First-principles data

| formula | space group | case | functional | remark | result | measured |
|---|---|---|---|---|---|---|
| Pd2RhV2 | I4/mmm | - | PET-OMat-S (machine-learned potential) | - | elastic constant C44 100.7 GPa; Poisson's ratio (Hill average) 0.310; longitudinal speed of sound in a polycrystal 5.520 km/s; transverse speed of sound in a polycrystal 2.899 km/s; elastic Debye temperature 398.6 K | - |
| Zn2Au3Cu3Ba8 | Fmm2 | - | TM | - | calculated band gap 0.00 eV | - |
| SrRh2As2 | P21/c | (001) surface, 16.7 Å film | HSE12s | doubtful: it includes the strain energy of another functional's geometry | surface energy 0.91 J/m2 | - |
| rhombohedral perovskite CuLaO3 | - | Cu-site Ta (Ta_Cu), substitution level 1/8 | PBEsol+DMFT | - | largest lasting moment of a d shell in the paramagnet 0.536 μB; largest instantaneous moment of a d shell 1.015 μB | - |
| CrRh2 | P63/mmc | (10-10) surface, 9.2 Å film | DFT-r2SCAN | doubtful | surface energy 2.12 J/m2 | - |
| MgPb4Se5 | I4 | - | PET-MAD-S 1.6 (machine-learned potential) | - | formation energy -0.81 eV/atom | - |
| Zr2Hf2S7Te | Pm | Zr-site vanadium (next to 4 S and 2 Te), substitution level 1/4 | r2SCAN+D3(BJ) | doubtful | density of states within about 0.4 eV of the Fermi level 0.142 states/eV per atom; net spin moment of the cell 1.271 μB; largest spin moment on one atom 1.492 μB | - |
| SnGaMg5 | P4/mmm | Ga-site In (In_Ga), substitution level 1/8 | SG4 | - | substitution energy 0.40 eV | - |
| Ni4W | I4/m | - | SevenNet-l3i5 (machine-learned potential) | - | formation energy -0.14 eV/atom | - |
| L12 Pt3Mn | - | - | HSEsol | - | density of states within about 0.4 eV of the Fermi level 0.506 states/eV per atom; spin polarisation near the Fermi level 18.37 %; largest spin moment on one atom 4.290 μB | ordered moment = 3.64 μB (Cu3Au type, for Mn) |
| PtSSe | P-3m1 | 2D sheet, thickness 1 layer | DFT (LDA) | doubtful | ionization energy 5.85 eV | - |
| CrAl4 | I4/m | (001) surface, 10.3 Å film | DFT-PBEsol | doubtful | work function 4.31 eV | - |
| W3Ni2N | P4132 | neutral N-on-Ni antisite, 24-atom cell | optPBE-vdW | - | density of states within about 0.4 eV of the Fermi level 0.580 states/eV per atom | - |
| NaK3P2O6F2 | P-3m1 | neutral interstitial F (F_i), pure-element reservoirs, 42-atom supercell | DFT-PBEsol | - | formation energy -0.24 eV | - |
| Ge4S2SeTe | R3m | (11-20)-oriented surface, film 9.8 angstroms in thickness | DFT-r2SCAN | - | electron affinity 4.05 eV | - |
| L11 PdAg | R-3m | neutral Ag-on-Pd antisite, 32-atom cell | DFT-r2SCAN | - | mean outward shift of the defect site's first shell of neighbours 0.015 Å; largest shift of a host atom 0.015 Å | - |
| Sr2Pt3ZnGe4 | C222 | In substituting for Ge (site 3 of 3), 1 in 12 | DFT-HSE06 | - | density of states within about 0.4 eV of the Fermi level 0.329 states/eV per atom | - |
| ordered Cd0.8Zn0.2Se | R3m | - | r2SCAN+D3(BJ) | - | mean electron effective mass 0.10 m_e | - |
| In2GaAl2N5 | F222 | - | DFT-HSE06 | - | calculated band gap 2.12 eV | - |
| HfSb2 | I4/mcm | - | DFT-r2SCAN | - | formation energy -0.46 eV/atom | - |
| Fe2YbGe2 | I4/mmm | (100)-oriented surface, film 7.7 angstroms in thickness | DFT-HSE06 | doubtful: it includes the strain energy of another functional's geometry | surface energy 1.12 J/m2 | - |
| GaNiLa2O6 | C2/m | neutral Ga monovacancy (V_Ga), 40-atom simulation cell | DFT-HSE06 | - | calculated widest gap near the Fermi level 0.678 eV; calculated gap between filled and empty levels 0.000 eV; largest spin moment on one atom 0.598 μB | - |
| V2W2S5Se3 | P3m1 | neutral vanadium monovacancy (v_V) (next to 6 S), pure-element reservoirs, 36-atom supercell | r2SCAN+D3(BJ) | - | formation energy 5.72 eV | - |
| gittinsite (ZrCaSi2O7) | - | Si-site Ge (Ge_Si), substitution level 1/6 | DFT-PBEsol | - | substitution energy 3.49 eV | - |